DFT results

Within HSE06-D3//r²SCAN+rVV10, SiMe3(OH) adsorbed on hydroxylated monoclinic ZrO2(-111), with 4.5 bridging OH per nm² (coverage 0.75 per nm², intact) (remark: not checked against measurements; at best metastable, as a reacted form is lower in r2SCAN+rVV10; a bond of the surface opens) is found to have an adsorption energy E_ads (negative = exothermic) of -1.60 eV.
Within rev-vdW-DF2 on r²SCAN+rVV10 geometries, the reaction Si-C + HF → Si-F + H-C of one molecule with one Si-C bond in Si36N22C28H54 model of a-SiCN:H at 39 at% H (at one 1.87 Å bond picked for a low transition state, with the attacked Si bonded to 4 C, and the leaving C to 1 H and 3 Si at angles of 85°, 104° and 123° to the bond) (remark: the same calculation in r2SCAN+rVV10 missed its lab check on reaction energies; the glass is a bond-switching model) is found to have a product-state energy with the free molecule plus empty glass as the zero of energy (negative = more stable) of -1.40 eV.
An Al atom (bonded to 3 C, and to O of the surface) of intact adsorbed AlMe3 on amorphous HfO2 with 6.7 OH groups/nm² (coverage 0.84 per nm²) was studied in r²SCAN on r²SCAN+rVV10 geometries (remark: one small patch, and a learned potential made the glass; a bond of the surface opens), where its initial-state Bader charge of Al (no core hole) equals 2.33 e, its Bader atomic charge q(Al) in the core-hole final state, hole charge counted equals 2.47 e and its change in adsorbate Bader electron population from the ground state to the core-hole state (overestimates electron transfer) equals 0.17.
An O atom (bonded to 2 In and 1 Ga; 3.43 Å from the defect) at interstitial H (charge -1; as a hydroxyl; nearest metals Zn at 2.3 Å, Ga at 2.5 Å, Zn at 2.8 Å, Ga at 2.9 Å and Ga at 3.2 Å) in InGaZnO4 in the amorphous state was studied in r2SCAN (remark: not checked against measurements; a learned potential made the glass; it may ionize in a larger cell; metals trap two of the electrons, and in HSE06 such forms are almost never as stable as charge +1; includes a lasting rearrangement of the glass; without the cell's charged background, about 0.2 eV higher per unit of positive charge; with the core hole its sign may differ), where its initial-state O 1s core-level binding energy shift relative to the O average in the defect-free film equals -0.40 eV and its initial-state oxygen 1s core-electron binding energy minus that of the same atom without the defect equals -0.06 eV.
intermetallic YMgGa (P-62m) (r2SCAN structure) was studied in LAK, where its specific Sharvin conductance, (0001) plane equals 0.111 ×10¹⁵ S/m², its specific Sharvin conductance, (10-10) plane equals 0.0541 ×10¹⁵ S/m², its specific Sharvin conductance, (11-20) plane equals 0.0525 ×10¹⁵ S/m² and its specific Sharvin conductance, (10-11) plane equals 0.0988 ×10¹⁵ S/m².
A gain peak (mostly the Ge-H stretch of GeH bonded to three Ge; the lower in wavenumber of 2 such) in the infrared difference spectrum (after less before, reacting groups only, field normal to the surface, 20 cm-1 line width) of the step H2S(g) → SH* + H* (at two bonded surface atoms (bare Ge and bare Ge)) on otherwise H-covered Ge(110) (1.4 nm² cell) was studied in r²SCAN+rVV10 (remark: not checked against measurements; this method's intensities are noisy on Si and Ge, and weak ones by twofold or more; the product may have lower forms), where its IR band strength gained per cell, quoted for a single line with the same peak height equals 11 km/mol.
The reaction Al* + F* + SiCl4(g) → AlCl* + SiFCl3(g) at a top Al atom (originally bonded to 3 N and 3 F) on AlN(0001), with three F for every four top Al atoms (1.33 nm² cell) was studied in HSE06-D3(BJ)//r²SCAN+rVV10 (remark: not checked against measurements; the polar slab has an unscreened field), where its energy change on ligand uptake equals -0.65 eV.
an isolated pair of neutral Ca and Ag atoms (lowest electronic state found, relative to the separate atoms) was studied in scalar-relativistic r²SCAN (remark: not checked against measurements), where its interaction energy ΔE_int at 0.6 Å equals 955.9 eV, its interaction energy ΔE_int at 0.7 Å equals 550.7 eV, its interaction energy ΔE_int at 0.8 Å equals 323.2 eV, its interaction energy ΔE_int at 0.9 Å equals 197.7 eV, its interaction energy ΔE_int at 1 Å equals 125.5 eV and its interaction energy ΔE_int at 1.1 Å equals 81.45 eV.
Within HSE06, V_O in amorphous In-Ga-Zn-O (In:Ga:Zn = 5:1:3 at. ratio) (168-atom sample no. 4, Fermi level at the conduction band minimum, against ½O2) (remark: a learned potential made the glass; not checked against measurements; corrected for the glass's own relaxation) is found to have a formation energy of the most favorable site in the +2 charge state of 1.61 eV.
Within HSE06 on r²SCAN geometries, an O atom (bonded to 1 In and 3 Zn; 3.57 Å from the defect) at an O vacancy holding one H (charge +1; as H on metal; the missing O was bonded to 1 In and 2 Zn; nearest metals In at 1.8 Å, Zn at 2.1 Å, Zn at 2.7 Å, In at 3.6 Å and In at 3.6 Å) in a-In-Zn-O (cation ratio In:Zn = 5:1) (remark: such values missed their lab check; a learned potential made the glass) is found to have a ¹⁷O QCC (C_Q) of -2.94 MHz.
An N atom (bonded to 4 Ti at 1.95 to 2.12 Å; 2.2 Å from the defect's centre; in the electrode's outer plane) at a Ti vacancy (in the electrode's outer plane) in a stack of TiN(001)/m-HfO2(010)/TiN(001) stack was studied in r²SCAN ΔSCF (remark: atoms' shifts narrowly missed their lab check; one small model of the interface; the stack has a lower, rebuilt form), where its N 1s binding energy relative to the Fermi level, calibrated to one measured line equals 396.01 eV and its N 1s core-level shift (CLS) referenced to the mean binding energy within the electrode in the absence of the defect equals -1.02 eV.
Within ωB97X-D3(BJ), the reactant complex of the gas-phase ligand exchange Rh(acac)3 + AlH3 → RhH(acac)2 + AlH2(acac) (singlet; acac: acetylacetonate) is found to have a relative entropy at 298 K and 1 bar (vs. separated reactants) of -147.3 J/(mol K) and a net charge of the first reactant fragment from Hirshfeld population analysis of 0.35 e.